Computed values

Sr<sub>2</sub>Mn(PO<sub>4</sub>)(P<sub>2</sub>O<sub>7</sub>) (P2<sub>1</sub>/c), (010) slab, outermost layer Sr (out of SrMnPO<sub>3</sub>), subsurface O, O (out of PO<sub>3</sub>), O, PO<sub>2</sub> (out of PO<sub>3</sub>), MnPO (out of SrMnPO) and 2 O, from the bulk band edges
functional: DFT-HSE06
ionization potential (IP): 7.48 eV

MoTeO6 (R-3), F on O's site, in equilibrium with the phases into which the crystal would decompose
functional: r²SCAN with HSE06 band edges
midgap formation energy: -0.72 eV

Ca<sub>3</sub>Al<sub>2</sub>O<sub>6</sub>(001) surface (I4/mmm), outermost layer O, subsurface Ca, from the bulk band edges
functional: DFT-HSE06
ionization potential (IP): 5.14 eV

beta-SbO2 (C2/c), (100) surface, ending in half a plane of Sb over O, from the bulk band edges
functional: DFT-r2SCAN
ionization potential (IP): 6.12 eV